DFT results

| crystal | space group | functional | result |
|---|---|---|---|
| GaSbTa₂O₈ | P2 | HSE06 | density 7.886 g/cm³; mean distance to the nearest neighbour 1.937 Å; lattice constant a 4.836 Å; lattice constant b 5.621 Å; lattice constant c 5.296 Å; β of the conventional cell 94.76 ° |
| ordered Al₀.₅Ga₁.₅S₂Te | Cm | r2SCAN | density 3.959 g/cm³; mean distance to the nearest neighbour 2.346 Å; lattice constant a 12.44 Å; lattice constant b 7.139 Å; lattice constant c 7.124 Å; β of the conventional cell 124.7 ° |
| MgBeZn₂S₄ | P3m1 | r2SCAN | density 3.184 g/cm³; mean distance to the nearest neighbour 2.265 Å; lattice constant a 3.761 Å; lattice constant c 12.45 Å; mean distance from the S site to its 4 nearest neighbours 2.315 Å |
| GeC₂N₄ | Pn-3m | HSE06 | density 1.579 g/cm³; mean distance to the nearest neighbour 1.278 Å; lattice constant a 6.848 Å; mean distance from the Ge site to its 4 nearest neighbours 1.769 Å |
| Nb₄VGe | Amm2 | r2SCAN | density 8.207 g/cm³; mean distance to the nearest neighbour 2.747 Å; lattice constant a 3.422 Å; lattice constant b 4.378 Å; lattice constant c 13.37 Å; mean distance from V to its 8 nearest neighbours 2.770 Å |
| ordered KGa₀.₅Al₀.₅O₂ | I-4 | HSE06 | density 3.334 g/cm³; mean distance to the nearest neighbour 2.015 Å; lattice constant a 5.541 Å; lattice constant c 7.752 Å; mean distance from the K site to its 4 nearest neighbours 2.730 Å |
| ordered SrBr₀.₅Cl₁.₅ | P-4m2 | r2SCAN | density 3.350 g/cm³; mean distance to the nearest neighbour 3.066 Å; lattice constant a 5.022 Å; lattice constant c 7.105 Å; mean distance from Cl to its 4 nearest neighbours 3.066 Å; mean distance from Br to its 4 nearest neighbours 3.107 Å |
| ordered Si₀.₅Ge₀.₅ | P-3m1 | r2SCAN | density 3.917 g/cm³; mean distance to the nearest neighbour 2.396 Å; lattice constant a 3.907 Å; lattice constant c 6.460 Å; shortest distance from Si to another atom 2.379 Å |
| ordered In₀.₇₅Ga₀.₂₅Te₀.₂₅Se₀.₇₅ | Pm | r2SCAN | density 5.723 g/cm³; mean distance to the nearest neighbour 2.625 Å; lattice constant a 4.986 Å; lattice constant b 4.135 Å; lattice constant c 10.96 Å; β of the conventional cell 90.33 ° |
| ordered Cs₀.₇₅Rb₀.₂₅Cl | Cmmm | r2SCAN | density 3.146 g/cm³; mean distance to the nearest neighbour 3.420 Å; lattice constant a 9.789 Å; lattice constant b 13.83 Å; lattice constant c 4.883 Å; mean distance from the Cl site to its 6 nearest neighbours 3.458 Å |
| SrBiPO₆ | P312 | r2SCAN | density 5.822 g/cm³; mean distance to the nearest neighbour 1.861 Å; lattice constant a 5.117 Å; lattice constant c 5.327 Å; mean distance from the Sr site to its 6 nearest neighbours 2.538 Å |
| Cd3Ga3Bi3SeS2 | Cm | r2SCAN | density 6.237 g/cm³; mean distance to the nearest neighbour 2.523 Å; lattice constant a 7.563 Å; lattice constant b 13.10 Å; lattice constant c 7.509 Å; β of the conventional cell 109.6 ° |
| ordered Hf₀.₅Zr₀.₅Ag₅ | I4/mmm | r2SCAN | density 10.33 g/cm³; mean distance to the nearest neighbour 2.900 Å; lattice constant a 4.217 Å; lattice constant c 24.37 Å; mean distance from Zr to its 12 nearest neighbours 3.002 Å; mean distance from Hf to its 12 nearest neighbours 3.002 Å |
| Ir2NiSi6 | P-3m1 | r2SCAN | density 7.761 g/cm³; mean distance to the nearest neighbour 2.395 Å; lattice constant a 3.946 Å; lattice constant c 9.705 Å; mean distance from the Ir site to its 8 nearest neighbours 2.441 Å |
| Ti₂WRh₃ | P4/mmm | r2SCAN | density 11.13 g/cm³; mean distance to the nearest neighbour 2.695 Å; lattice constant a 2.840 Å; lattice constant c 10.89 Å; mean distance from the W site to its 12 nearest neighbours 2.779 Å |
| Y₂InSbTe₆ | Cm | r²SCAN+D3(BJ) | density 5.785 g/cm³; mean distance to the nearest neighbour 2.940 Å; lattice constant a 21.17 Å; lattice constant b 4.273 Å; lattice constant c 7.568 Å; β of the conventional cell 98.31 ° |
| PdCd | Pm-3m | r2SCAN | density 10.71 g/cm³; mean distance to the nearest neighbour 2.804 Å; lattice constant a 3.237 Å; mean distance from the Cd site to its 8 nearest neighbours 2.804 Å |
| RuGe₂ | I4/mcm | r2SCAN | density 8.789 g/cm³; mean distance to the nearest neighbour 2.547 Å; lattice constant a 5.797 Å; lattice constant c 5.539 Å; mean distance from the Ge site to its 15 nearest neighbours 2.992 Å |
| WTiS₂Se₂ | P-6m2 | r²SCAN+D3(BJ) | density 6.335 g/cm³; mean distance to the nearest neighbour 2.476 Å; lattice constant a 3.300 Å; lattice constant c 12.61 Å; mean distance from the Ti site to its 6 nearest neighbours 2.517 Å |
| Mo₃HfCN₃ | P4mm | r2SCAN | density 10.19 g/cm³; mean distance to the nearest neighbour 2.156 Å; lattice constant a 3.054 Å; lattice constant c 9.092 Å; mean distance from the Mo site to its 6 nearest neighbours 2.211 Å |
| SrZrNi₂ | P4/mmm | r2SCAN | density 6.228 g/cm³; mean distance to the nearest neighbour 2.769 Å; lattice constant a 3.331 Å; lattice constant c 7.118 Å; mean distance from the Ni site to its 5 nearest neighbours 2.656 Å |
| Zr₆C₂B | P-31m | r2SCAN | density 5.987 g/cm³; mean distance to the nearest neighbour 2.312 Å; lattice constant a 5.827 Å; lattice constant c 5.492 Å; mean distance from the B site to its 6 nearest neighbours 2.368 Å |
| Ru₃Sn₂Si | Cmmm | r2SCAN | density 10.35 g/cm³; mean distance to the nearest neighbour 2.605 Å; lattice constant a 4.484 Å; lattice constant b 13.18 Å; lattice constant c 3.088 Å; mean distance from the Sn site to its 14 nearest neighbours 2.908 Å |
| Ti₆Hf₂NbIn₃ | Cmmm | r2SCAN | density 7.843 g/cm³; mean distance to the nearest neighbour 2.847 Å; lattice constant a 4.790 Å; lattice constant b 14.46 Å; lattice constant c 6.610 Å; mean distance from Nb to its 8 nearest neighbours 2.819 Å |